Relaxed structures from a DFT study of vanadium (V, which isn't a vacancy) on Si's site next to interstitial C in SiC (P63mc); 4H polytype, on the Si site with 4 C at 1.88 to 1.89 Å and the C site with 4 Si at 1.89 Å

They can include metastable forms, forms that only their symmetry keeps from distorting, and reference structures, such as a clean host or a free molecule. Many lattices were held, and may come from another functional. Learned potentials proposed many of the starting structures, and made any amorphous part.

A supercell with the defect (81 C, 79 Si and 1 V atoms, charge -1), relaxed in r2SCAN:
161
Lattice="-6.1558 10.6622 0 7.6948 -2.6655 -10.0772 -12.3116 -5.3311 0" pbc="T T T"
Si 4.617 -2.66 -10.075
Si 3.073 -0.005 -10.073
Si 1.546 2.669 -10.075
C -4.619 2.663 -9.102
C -6.154 -5.33 -8.192
C -3.07 -5.334 -8.19
C -7.694 -2.664 -8.189
C -4.615 -2.657 -8.188
C -1.538 -2.664 -8.189
C 1.534 -2.673 -8.194
C 4.615 -2.666 -8.187
C -9.231 0.003 -8.198
C -6.145 0.019 -8.189
C -3.087 0.017 -8.183
C -0.008 0.004 -8.19
C 3.075 -0.002 -8.187
C -10.772 2.665 -8.191
C -7.674 2.666 -8.193
C -1.556 2.668 -8.176
C 1.538 2.668 -8.187
C -6.145 5.314 -8.185
C -3.085 5.312 -8.181
C -0.003 5.327 -8.186
C -4.614 2.664 -7.714
Si -4.615 -6.218 -7.565
Si -6.153 -3.553 -7.564
Si -3.076 -3.554 -7.566
Si -0.005 -3.563 -7.56
Si -7.687 -0.881 -7.571
Si -4.617 -0.873 -7.556
Si -1.548 -0.888 -7.559
Si 1.529 -0.894 -7.569
Si 4.618 -0.888 -7.562
Si -9.224 1.781 -7.572
Si -0.005 1.783 -7.558
Si 3.075 1.779 -7.562
Si -7.682 4.434 -7.558
Si 1.54 4.446 -7.56
Si -3.082 7.098 -7.568
Si 0 7.103 -7.564
Si -6.192 1.757 -7.457
Si -1.546 4.438 -7.544
Si -4.616 4.485 -7.452
Si -3.04 1.756 -7.448
C -7.695 -6.218 -5.669
C -9.236 -3.554 -5.674
C -6.155 -3.553 -5.67
C -3.078 -3.553 -5.675
C -10.772 -0.887 -5.663
C -7.694 -0.881 -5.68
C -4.618 -0.871 -5.664
C -1.544 -0.892 -5.66
C 1.524 -0.896 -5.681
C -12.314 1.774 -5.674
C -9.228 1.775 -5.681
C 0.003 1.779 -5.658
C -10.773 4.444 -5.671
C -7.681 4.434 -5.665
C -6.164 7.105 -5.661
C -3.087 7.104 -5.677
C -6.189 1.759 -5.577
C -3.041 1.76 -5.57
C -1.542 4.442 -5.644
C -4.615 4.481 -5.573
Si -7.695 -2.653 -5.069
Si -4.615 -2.648 -5.064
Si 3.061 -0.008 -5.069
Si -10.762 2.658 -5.069
Si -9.219 5.325 -5.064
Si -1.552 7.989 -5.068
Si -6.155 -5.33 -5.032
Si -10.768 -2.664 -5.037
Si -1.543 -2.668 -5.037
Si -12.31 0.003 -5.033
Si -9.23 0.003 -5.045
Si -6.163 -0.008 -5.01
Si -3.072 -0.008 -5.004
Si -0.005 -0.001 -5.04
Si -7.706 2.664 -5.01
Si -4.616 2.666 -5.008
Si -1.523 2.668 -4.999
Si -6.161 5.34 -5.005
Si -3.072 5.343 -5.004
Si -4.624 7.993 -5.045
C -9.268 -5.346 -3.205
C -7.697 -2.636 -3.204
C -4.612 -2.635 -3.199
C -9.229 0.002 -3.156
C -0.009 -0.002 -3.152
C -13.878 2.645 -3.203
C -10.747 2.648 -3.203
C -9.205 5.319 -3.198
C -4.623 7.992 -3.155
C -10.769 -2.665 -3.147
C -12.306 0.005 -3.143
C -6.157 -0.009 -3.13
C -3.078 -0.005 -3.125
C -7.701 2.669 -3.13
C -4.617 2.664 -3.123
C -1.526 2.673 -3.12
C -12.313 5.331 -3.123
C -6.16 5.333 -3.126
C -3.071 5.331 -3.126
C -7.701 7.993 -3.145
Si -7.778 -4.398 -2.597
Si -12.312 3.46 -2.595
Si -10.691 6.266 -2.59
Si -10.78 -4.448 -2.518
Si -12.301 -1.771 -2.503
Si -9.227 -1.771 -2.517
Si -6.155 -1.787 -2.525
Si -3.08 -1.776 -2.504
Si -13.85 0.888 -2.506
Si -10.762 0.891 -2.516
Si -7.695 0.888 -2.511
Si -4.618 0.883 -2.504
Si -1.539 0.89 -2.507
Si -15.39 3.552 -2.538
Si -9.24 3.559 -2.525
Si -6.158 3.554 -2.503
Si -3.076 3.554 -2.502
Si -7.694 6.216 -2.504
Si -4.615 6.218 -2.509
Si -6.161 8.882 -2.518
C -12.312 3.327 -0.789
C -14.049 6.331 -0.793
C -10.573 6.334 -0.787
V -12.314 5.329 -0.657
C -10.798 -4.452 -0.623
C -12.304 -1.771 -0.614
C -9.23 -1.758 -0.621
C -6.154 -1.79 -0.631
C -13.863 0.873 -0.614
C -10.752 0.882 -0.62
C -7.692 0.891 -0.62
C -4.621 0.885 -0.614
C -1.543 0.895 -0.617
C -3.082 3.547 -0.612
C -15.383 3.557 -0.641
C -9.243 3.562 -0.629
C -6.156 3.554 -0.613
C -7.674 6.211 -0.612
C -4.609 6.219 -0.618
C -9.229 8.907 -0.611
C -6.158 8.883 -0.624
Si -13.845 -2.661 -0.001
Si -10.763 -2.669 -0.005
Si -7.696 -2.689 -0.013
Si -12.305 0.011 -0.002
Si -9.232 0.001 -0.001
Si -6.16 -0.013 -0.005
Si -0.009 -0.001 -0.003
Si -16.922 2.67 -0.01
Si -13.832 2.673 -0.014
Si -10.792 2.676 -0.01
Si -7.705 2.671 -0.003
Si -15.377 5.342 -0.019
Si -9.249 5.345 -0.006
Si -3.076 5.325 0.001
Si -10.768 7.974 -0.009
Si -7.7 7.992 0
